- a-InGaZnO (In:Ga:Zn = 4:2:3), In atom (bonded to 6 O at 2.11 to 2.31 Å), defect-free quenched configuration #3: r²SCAN (remark: such values missed their lab check, which had only other elements; a learned potential made the glass) ¹¹⁵In quadrupolar coupling constant C_Q 155 MHz, asymmetry parameter of the nuclear quadrupole interaction 0.65
- anatase-phase TiO₂, (001) epilayer, biaxial strain +2%, SG I41/amd, parent anatase axes, a ≤ b: r2SCAN+rVV10 (remark: not checked against measurements) a-axis length 3.850 Å, lattice constant b 3.850 Å, unit cell parameter c 9.275 Å, V per formula unit 34.38 Å^3
- InGaZnO₄ quenched into the amorphous state at 3 K ps⁻¹, O atom (bonded to 1 In and 2 Ga at 1.89 to 2.09 Å), defect-free quenched configuration #8: LAK on r2SCAN geometries (remark: such values missed their lab check; a learned potential made the glass) electric quadrupole coupling constant C_Q of the O-17 nucleus 3.49 MHz
- bare Rh(111), C atom (in C4H12N2Si; bonded to 3 H and N; one of 4 alike) of reacted SiH2(NMe2)2 (split into C4H12N2Si (on Rh) and 2 × H (on Rh)), coverage 1.01 per nm²: r2SCAN ΔSCF on r2SCAN+rVV10 geometries (remark: not checked against measurements; other products may be lower) initial-state part of the C 1s shift (relative to C bonded to 3 H and N in gaseous SiH2(NMe2)2, after adding the adsorbate-free surface's work function) 1.57 eV
- Cl atom elimination from SnHCl₂ upon gas-phase electron capture to leave the SnHCl⁻ anion: ωB97M-V//ωB97X-D3(BJ) (remark: not checked against measurements) thermochemical threshold at 0 K 1.05 eV
- polar orthorhombic HfO₂ (space group 29) with cation-site Ca at 3.12% and compensating O vacancies on 1.56% of the O sublattice, stress-free, one Hf₃₁CaO₆₃ SQS, homogeneous ferroelectric reversal, oxygen shifting across the cation planes via the Pbcm phase: GGA-PBEsol (remark: the same calculation in r2SCAN+rVV10 missed its lab check; real films switch at far lower fields) intrinsic coercive field from the maximum slope of the switching path, forward 18.7 MV/cm, intrinsic switching field from the maximum slope of the energy path, backward 18.6 MV/cm
- pristine RuAl(110), O atom (bonded to Al and 2 Ru of the surface; one of 3 alike) of reacted O3 (split into 3 × O (on Al and Ru)), coverage = 1.00/nm2: r2SCAN+rVV10 (remark: other products may be lower) interatomic distance of the O-Al bond (adsorbate to substrate) 1.78 Å, shortest O(adsorbate)–Ru(surface) bond length 2.01 Å, longest O–Ru bond length to the surface 2.04 Å, z coordinate relative to the highest non-hydrogen atom of the slab without adsorbate 1.1 Å
- a-InGaZnO (In:Ga:Zn = 1:3:6), In atom (with a share of the trapped electrons; neighbours O at 2.18, 2.25, 2.32 and 2.45 Å; nearest metal Zn at 2.91 Å; 2.85 Å from the defect) at an O vacancy holding one H (charge -1; as H on metal; the missing O was bonded to 1 In, 1 Ga and 2 Zn; nearest metals Ga at 1.9 Å, Zn at 2.0 Å, Zn at 2.3 Å, In at 2.9 Å and Zn at 3.5 Å): HSE06 ΔSCF on r2SCAN geometries (remark: not checked against measurements; a learned potential made the glass; it may ionize in a larger cell; metals trap two of the electrons, and in HSE06 such forms are almost never as stable as charge +1; without the cell's charged background, about 0.2 eV higher per unit of positive charge) ΔBE(In 3d) relative to the In mean in the defect-free film -1.17 eV
- gas-phase reaction CH3CH(CH3)NHCCH → CH3CHCH3 + CHCNH: a collision-limit estimate on CCSD(T)//PBE0-D3(BJ) with Lindemann falloff (remark: not checked against measurements) log10 of the upper limit to the rate constant in s⁻¹ at 300 °C in 100 Pa of N₂ -6.5
- amorphous HfO₂ surface with an F coverage of 6.7 nm⁻², etch step *HfF4 + *O + HF(g) + HF(g) → *HfF4-F + *O-H + HF(g) (HF splitting its H-F bond over HfF4 and O, with a second HF as the proton's relay), Hf site with initial d(Hf–O) = 1.96, 2.03, 2.03 Å and d(Hf–F) = 2.16, 2.18, 2.25, 2.43 Å, 1.19 nm² supercell: RPBE//r2SCAN+rVV10 (remark: not checked against measurements; a barrierless path may exist; a higher saddle may lie on the way; one patch of a glass that a learned potential made; one site of one small amorphous model; the saddle covers only a later part of the step; the saddle may be that of another motion; the surface is metastable, as it has a lower form) ETS − EIS 0.31 eV, ETS − E_separated reactants -0.84 eV
- antipolar orthorhombic (Pbca) ZrO2 with Si on 3.12% of the cation sites and uncompensated vacancies on 3.12% of the O sites, stress-free, one quasi-random Zr31SiO62 cell: GGA-PBEsol (remark: not checked against measurements) total energy relative to the ferroelectric orthorhombic phase (Pca21) -13.9 meV per formula unit
- decomposition of surface-bound (CH₃)₃CN to surface-bound CH₃C(CH₂)(CH₃)N and hydrogen adatom on Mo(321): r2SCAN+rVV10//rev-vdW-DF2 (remark: the same calculation in rev-vdW-DF2 missed its lab check) energy barrier for the surface reaction from the adsorbed initial state 0.88 eV
- 3C-SiC (F-43m), Er on Si's site: DD-RSH-CAM (remark: this method missed its lab check on levels) ZPL of the conduction-band-to-defect transition (initial charge state 0) 1.37 eV, relaxation energy E_rel (electron capture, initial charge 0) 0.52 eV, average phonon energy ⟨ħω⟩ for electron trapping at a defect of charge 0 71 meV, Huang–Rhys factor S (lower bound, electron capture, q = 0) 7.3, configuration-coordinate crossing-point barrier for electron capture by the 0 charge state 0.34 eV, photoluminescence peak energy for radiative recombination of a conduction-band electron with the defect in charge state 0 0.84 eV
- SrCu2Si2 (I4/mmm), r2SCAN structure: HSE06 + Boltzmann transport with a constant mean free path (remark: not checked against measurements) three-axis-averaged transverse orbital Δρ/ρ(0) at Bℓ = 100 T nm (ℓ the mean free path) 0.46 %, three-axis-averaged transverse orbital Δρ/ρ(0) at Bℓ = 1000 T nm (ℓ the mean free path) 19 %, longitudinal Lorentz-force magnetoresistance Δρ/ρ0 (three-axis mean, B × mean free path = 100 T nm) 0.18 %, longitudinal Lorentz-force magnetoresistance Δρ/ρ0 (three-axis mean, B × mean free path = 1000 T nm) 8.4 %
- bare Ru(0001), (cyclopentadienyl)tris(dimethylamido)hafnium adsorbed on a full inhibitor layer of HCOOH (bound by HCOOH → CHO2* + ½ H2; 7.6 per nm²), less one molecule per cell,, 1.57 nm² cell, gas at 10 Pa: transition-state theory on r2SCAN+rVV10 (remark: not checked against measurements; with estimated vibrations) log10(equilibrium coverage) of the molecularly adsorbed species at 250 °C, as a fraction of sites and with reactions neglected -5.6
- the reaction SiCl3CH3* → SiCl2CH3* + Cl* on Si-terminated tetragonal MoSi2(112): RPBE//rev-vdW-DF2 (remark: the reactant is unbound in this method, so this means little) energy barrier for the surface reaction from the adsorbed initial state 1.00 eV